Calculated properties

A pair made of a C-for-O substitution and a Si-for-Hf substitution in HZO in Pc (polar orthorhombic phase, Hf and Zr in alternate (001) planes, charge -1, spin 1/2, on the O site with 2 Hf and 2 Zr at a mean 2.19 Å, about C1 symmetry, nucleus: O with 2 Hf at 2.07 to 2.12 Å and 1 Zr at 2.14 Å, 4.39 Å from the atom with the most spin) was studied in HSE (remark: this charge is never the stable one), where its ¹⁷O Fermi contact term equals -8.85 MHz, its anisotropic part b of the ¹⁷O hyperfine interaction (A∥ = a_iso + 2b) equals -2.25 MHz, its ¹⁷O NQCC equals 1.71 MHz, its EFG asymmetry (Vxx − Vyy)/Vzz equals 0.45, its local spin population from Voronoi analysis equals 0.013 electrons and its spin-up minus spin-down s occupation in the atom's PAW sphere equals 0.001 electrons. An O atom (bonded to 2 In and 1 Ga; 2.96 Å from the defect) at an O vacancy with one H 2.6 Å away (charge -1; as H on metal; the missing O was bonded to 2 In and 2 Zn; the metals nearest to the vacant site are In at 1.6 Å, In at 2.0 Å, Zn at 2.2 Å, Zn at 2.3 Å and Ga at 3.4 Å) in low-density non-crystalline InGaZnO₄ (mass density 5.24 g/cm³) was studied in LAK on r²SCAN geometries (remark: such values missed their lab check; a learned potential made the glass; metals trap two of the electrons, and in HSE06 such forms are almost never as stable as charge +1), where its ¹⁷O quadrupolar coupling constant C_Q equals 4.48 MHz. gaseous ZnCl(OMe) (name: chloro(methoxo)zinc) was studied in G0W0@ωB97X-D3(BJ)//ωB97X-D3(BJ) (remark: not checked against measurements), where its IE of occupied level 8, numbered from the top with degenerate levels merged equals 18.3 eV, its IE of occupied level 9, numbered from the top with degenerate levels merged equals 18.4 eV, its IE of occupied level 10, numbered from the top with degenerate levels merged equals 22.2 eV, its IE of occupied level 11, numbered from the top with degenerate levels merged equals 24.8 eV and its IE of occupied level 12, numbered from the top with degenerate levels merged equals 30.2 eV. Within rev-vdW-DF2, SiH₄ adsorbed on (112)-oriented, Si-terminated tetragonal WSi₂ after predeposition of 7.2 Si atoms per nm² (surface cell area 1.24 nm²) is found to have an adsorbate net charge from Bader charge analysis of -0.03 e, an adsorption-induced work function change of -0.03 eV and a highest-frequency harmonic mode of the adsorbate of 2174 1/cm. The reaction Si-H* + SiH3Me → Si-SiH2Me* + H2 (ligand exchange on a hydrogen-ended surface) on H-saturated Si(100)-2×1 (two H per dimer, one on each Si) (1.18 nm² supercell) was studied in transition-state theory on RPBE//r²SCAN+rVV10 (remark: not checked against measurements; a lower path may exist), where its decadic logarithm of the rate of passage over the barrier (s⁻¹ per empty site) starting from gas at 1 Torr and 100 °C equals -35.7, its decadic logarithm of the rate of passage over the barrier (s⁻¹ per empty site) starting from gas at 1 Torr and 200 °C equals -27.6, its decadic logarithm of the rate of passage over the barrier (s⁻¹ per empty site) starting from gas at 1 Torr and 300 °C equals -22.4 and its decadic logarithm of the rate of passage over the barrier (s⁻¹ per empty site) starting from gas at 1 Torr and 400 °C equals -18.7. Within r²SCAN, Pt migration by the vacancy mechanism in Ni2Si in Pnma (on Ni's site, paired with a vacancy of Ni, axes b < a < c, rich limits set by the pure elements or spontaneous vacancies, ignoring other compounds) (remark: this method missed its lab check; diffusion in real samples may be far faster) is found to have an activation energy of diffusion with equilibrium vacancies, Ni-rich of 2.32 eV and an activation energy of diffusion with equilibrium vacancies, Si-rich of 1.53 eV. monoclinic (P21/c) ZrO₂ with Y on 6.25% of cation sites and H on 3.12% of anion sites (zero external stress, random alloy modelled by one Zr₃₀Y₂O₆₂H₂ SQS) was studied in GGA-PBEsol (remark: not checked against measurements), where its average ion-clamped dielectric constant ε∞ equals 5.24. Within r²SCAN+rVV10 on rev-vdW-DF2 geometries, an ordered monolayer of the sulfonic acid C18H38O3S (R-SO3H → RSO3* + ½ H2, R = octadecyl) on Ag(111) (clean surface) (molecular coverage 3.47 nm⁻², 1 per periodic cell) (remark: not checked against measurements) is found to have an energy change per molecule on reaction of the gas with the uncoated surface (negative if energy is released) of -2.48 eV and a bare-substrate work function of 4.57 eV.